First-principles data

With B3LYP-D4/C-PCM, we obtain for the second TS of Si-N bond scission by the H₂F₃⁻ ion in aqueous solution (Si(NHSiH₃)(OH)₂-NHSiH₃ cluster model of silicon nitride) (3 further explicit waters, etchant at 1 mol/L, associative path; at this point: Si-N breaks) an interatomic distance r(Si-N) for the bond to the departing group of 2.860 Å and an absolute value of the imaginary frequency of 53 cm^-1.
Calculations on a C atom (bonded to 3 H and Ga; one of 2 alike) of intact adsorbed GaMe3 on bare a-Al₂O₃ surface (coverage 0.90 per nm²) with r²SCAN ΔSCF on r²SCAN+rVV10 geometries (remark: its lab check passed, but had no case like this; one small patch, and a learned potential made the glass; partly dissociated, with a bond stretched by over 18%; at best metastable, as a reacted form is lower) yield a BE(C 1s) relative to E_vac of the surface prior to adsorption (single-line experimental calibration) of 289.68 eV.
Calculations on interstitially incorporated Zr in amorphous Ni₅₀Zr₅₀ (relaxed from the largest voids, mean over sites) with r²SCAN (remark: not checked against measurements; a learned potential made the glass) yield a solution energy referenced to bulk Zr of 0.28 eV and a transition-state solution energy for the easiest hop, relative to bulk zirconium of 1.46 eV.
With r²SCAN-D4//ωB97X-D3(BJ), we obtain for the gas-phase oxidative addition Pt(CH3)2(cod) + SiH2Cl2 → Pt(SiH2Cl)(CH3)2(cod)Cl (cod: 1,5-cyclooctadiene) (remark: the same calculation in ωB97M-V missed its lab check on transition metals' reaction enthalpies) a ΔH_rxn at 298 K of 29.0 kJ mol⁻¹.
Calculations on a Re-on-Mo substitution paired with a C-on-S substitution in molybdenite (MoS₂) (space group P6₃/mmc) (2H polytype, at the measured lattice, charge -1, Cs symmetry, atom: the defect's C, with 1 Re and 2 Mo as neighbours) with r²SCAN yield an on-site force constant along the stiffest axis (all other atoms fixed) of 16.9 eV/Å², an on-site force constant along the intermediate principal axis (all other atoms fixed) of 15.1 eV/Å² and a self-force constant along the softest principal axis with the rest of the lattice frozen of 14.0 eV/Å².
With r²SCAN+rVV10, we obtain for an F atom (bonded to 3 In of the surface) of reacted WF6 (split into F5W (on In and O) and F (on In)) on uncovered (111) face of In₂O₃ in its bixbyite form (coverage 0.56 per nm²) (remark: other products may be lower) a minimum F–In bond distance to the substrate of 2.22 Å, a longest F–In bond length to the surface of 2.31 Å and a height relative to the topmost heavy atom of the surface before adsorption of 0.0 Å.
With r²SCAN+rVV10, we obtain for polar Pca2₁ Hf₀.₅Zr₀.₅O₂ with cation-site La and anion-site H fractions of 6.25% and 3.12% respectively (stress-free, one quasi-random Hf15Zr15La2O62H2 cell) (remark: not checked against measurements) an a-axis length of 5.275 Å, a b-axis lattice parameter of 5.070 Å and a lattice constant c of 5.099 Å.
With TASK on r²SCAN geometries, we obtain for Al-doped CdTe (F-43m, 2.3×10²⁰ cm⁻³, 1.56% of Cd sites substituted) (periodic array of neutral dopants, at the undoped r2SCAN+rVV10 lattice, no spin-orbit coupling) (remark: not checked against measurements) a Fermi level relative to the conduction band minimum of the undoped host at the same electron concentration with a jellium background of 0.665 eV.
With rev-vdW-DF2, we obtain for an ordered monolayer of the phosphonic acid C11H25O4P (R-PO(OH)2 → RPO3H* + H*, R = 11-hydroxyundecyl, H* on a surface anion) on bare GaN(10-10) (2.43 molecules per nm², 2 per cell) (remark: this kind of calculation missed its lab check; such changes were mostly too negative; protons moved, so the layer isn't quite the equation's product) a vacuum level shift ΔE_vac on coating, excluding band bending of 1.77 eV.
Calculations on the reaction Hf-N-H* + TaCl5 → Hf-N-TaCl4* + HCl (next cycle's ligand exchange; following N-H* + HfCl4 → N-HfCl3* + HCl and then N-HfCl3* + NH3 → N-HfCl2(NH2)* + HCl and then N-HfCl2(NH2)* + NH3 → N-HfCl(NH2)2* + HCl and then N-HfCl(NH2)2* + NH3 → N-Hf(NH2)3* + HCl; the grafted Hf is bonded to one N and two NH2 of the surface) on β-Si3N4(0001) with 6.0 NH2 and 6.0 NH per nm² (1.50 nm² cell) with ωB97M-V//r²SCAN+rVV10 (remark: r2SCAN+rVV10 missed its lab check on barriers; a higher saddle may lie on the way; other bonds change too; the path ends above the lowest product, and the step's own rise may be far lower) yield an overall reaction barrier, maximum energy rise from any state to a subsequent state, including product desorption of 1.70 eV.
Calculations on one triplet O2 molecule in a-Y₂Si₂O₇ (at one cell's lowest site, centred 2.59 Å from the nearest atom of the undisturbed glass, closest contact O to O 2.69 Å, at rest) with r²SCAN+rVV10 (remark: a learned potential made the glass; the search can miss sites where the gas takes an electron or reacts) yield a harmonic vibrational frequency of the guest's highest mode with the glass atoms frozen of 1600 cm^-1, a 2nd highest guest harmonic frequency in the frozen-host approximation of 200 cm^-1, a rigid-host harmonic frequency ω of guest mode 3 (in descending order of frequency) of 150 cm^-1, an ω_harm of the guest (4th highest mode, fixed host) of 150 cm^-1, an ω_harm of the guest (5th highest mode, fixed host) of 140 cm^-1 and an ω_harm of the guest (6th highest mode, fixed host) of 80 cm^-1.
With r²SCAN, we obtain for a Ce-on-Ga substitution in ZnInGaO₄ (space group R3m) (ordered model, charge +1) a minimum principal value of the onsite force-constant tensor Φii of the cerium atom of 22.2 eV/Å², a Ce self-force constant in the principal direction of intermediate stiffness of 22.2 eV/Å² and a largest eigenvalue of the on-site force-constant matrix of Ce of 23.5 eV/Å².
Calculations on interstitial O in amorphous In-Ga-Zn-O with an In:Ga:Zn atomic ratio of 2:1:2 (at a site where it rests at charge 0 as a peroxide ion, with O bonded to Zn at 1.99 Å, Zn at 2.05 Å, and O bonded to Ga at 2.10 Å, In at 2.24 Å, Zn at 2.25 Å, Fermi level at the conduction band minimum, against ½O2) with HISS (remark: a learned potential made the glass; not checked against measurements, and a related check on crystals missed; one site in one model) yield a defect formation energy E^f[X^q] for q = -2 of -1.76 eV.
Calculations on the dissociation of adsorbed CHCHCCHO into adsorbed CHCHCCH and O on Ir(100) with r²SCAN+rVV10//rev-vdW-DF2 (remark: the same calculation in rev-vdW-DF2 missed its lab check; the barrier may be too low, as DFT didn't follow the whole path) yield a reaction barrier measured from the adsorbed reactant of 1.26 eV.
Calculations on the etch step *Ga + *OH + HBr(g) → *Ga-Br + H2O(g) (HBr turning OH into H2O) on hydroxylated β-Ga₂O₃(010) with surface densities of 5.8 nm⁻² terminal OH and 5.8 nm⁻² bridging OH (1.37 nm² cell) with r²SCAN+rVV10 yield an energy of the highest occupied state of the initial slab, referenced to vacuum of -6.92 eV, a slab LUMO energy vs. vacuum before the reaction step of -3.52 eV, a vacuum-aligned highest occupied level of the product slab, free of gaseous products of -6.76 eV and a slab LUMO energy vs. vacuum after reaction, with any gas-phase product removed of -3.97 eV.
Calculations on an uncharged 180° domain wall in an SnS-type monolayer of SiTe (started on a row with an upper metal, two walls per 10 cells) with r²SCAN+rVV10 (remark: not checked against measurements; the gap closes, so it's sensitive to the k-mesh; the wall may be at a saddle, and functionals differ widely) yield a DW energy EDW (negative if the striped state is preferred) of 113.34 meV/Å.
Calculations on the gas-phase ligand exchange HfI4 + TiCl4 → HfClI3 + TiCl3I with PW6B95-D3(BJ)//ωB97X-D3(BJ) (remark: not checked against measurements; a lower saddle may exist) yield an enthalpy change at 298 K from the separated reactants to the singlet activated complex of step 2 of 2 of -15.4 kJ mol⁻¹.
With r²SCAN+rVV10, we obtain for the reaction Si-O + HBr → Si-Br + H-O of one molecule with one Si-O bond in a-La₂Si₂O₇ (at one 1.66 Å bond picked as typical, with the attacked Si bonded to 4 O, and the leaving O to 2 Si at an angle of 118° to the bond, with the molecule beside it, before it reacts) (remark: a learned potential made the glass; other bonds change too) a separation between the Si under attack and the departing O of 1.65 Å, a distance from the molecule-derived Br to the attacked Si site of 3.19 Å, a separation between the incoming molecule's Br and the transferred H of 1.44 Å and a r(leaving O···transferred H) of 2.12 Å.
With optB86b-vdW on r²SCAN geometries, we obtain for Ir in an interstitial position in Ni₂Si (space group Pnma) (remark: not checked against measurements; the whole cell distorts, so it may depend on the cell's size; it pushes an atom of Ni off its site) a solution energy of Ir relative to bulk Ir of 2.89 eV.
Calculations on the aqueous cleavage of the Si-O bond of Si(OSiH3)F2-OSiH3 (a cluster model of SiO2) by HF2⁻ (no further explicit waters, etchant at 1 mol/L, associative path) with ωB97M-V/SMD//B3LYP-D4 (remark: this method missed its lab check; with so few waters the separated reactants lie too high, so the etchant seems too reactive) yield a Gibbs free energy of association of the separated reactants into the reactant complex at 25 °C of 7.1 kJ mol⁻¹, a ΔG of TS1 for Si-F bond formation at 25 °C with respect to the separate reactants of 7.9 kJ mol⁻¹, a Gibbs free energy at 25 °C of adduct intermediate Int1 referenced to the infinitely separated reactants of -13.8 kJ mol⁻¹, a free energy of the Si–F bond-forming/H-transfer transition state TS2 at 25 °C relative to the reactants at infinite separation of 54.1 kJ mol⁻¹, a Gibbs free energy of the second intermediate (adduct) relative to the separated reactants at 25 °C of -10.5 kJ mol⁻¹ and a Gibbs free energy change for forming the third intermediate (adduct) from the isolated reactants at 25 °C of -15.5 kJ mol⁻¹.
Calculations on an In atom (bonded to 6 O at 2.12 to 2.28 Å) in a-InZnO (In:Zn = 5:1) (defect-free, quenched sample 7) with r²SCAN (remark: such values missed their lab check, which had only other elements; a learned potential made the glass) yield a ¹¹⁵In C_Q of -147 MHz and a quadrupolar asymmetry parameter ηQ of 0.14.
With RPBE//rev-vdW-DF2, we obtain for the reaction PtCl2(CO)2* + H* → PtCl(CO)2* + HCl* on Si-terminated PtSi(011) (axes b < a < c) precovered with 2.5 H per nm² (1.58 nm² cell) (remark: a pose with a barely broken bond is lower; an adsorbed state may be short-lived; it may split as it lands; the barrier may be too high, as the path starts above the reactants' lowest state) an activation energy relative to the separately adsorbed reactants of 1.04 eV.
Calculations on a t-Hf₀.₅Zr₀.₅O₂ (101) slab in vacuum (P42/nmc, 6 cation layers) (indexed on a 3.6 × 3.6 × 5.2 Å cell, Hf and Zr in alternate planes, bare, doped with 2 Nd for Hf and 1 O vacancy per 45 Å² cell, dopants in the middle layers) with r²SCAN on r²SCAN+rVV10 geometries (remark: not checked against measurements; includes the doped film's leaving its phase) yield a Nd incorporation energy from hexagonal Nd₂O₃ with monoclinic HfO₂ formed of -0.569 eV per Nd and a magnitude of the doping-induced change in the vacuum-level step of 0.42 eV.
Calculations on a Zr-on-Hf substitution paired with a Si-on-Hf substitution in monoclinic HfO₂ (charge -1, spin 1/2, about C1 symmetry, nucleus: Zr with 7 O at 2.09 to 2.22 Å, part of the defect, 3.33 Å from the atom with the most spin) with PBEsol on HSE06 geometries (remark: the isotropic part is numerically unsure by about 3 MHz; the isotropic part lacks core polarization) yield an isotropic component of the ⁹¹Zr hyperfine tensor of 3.42 MHz.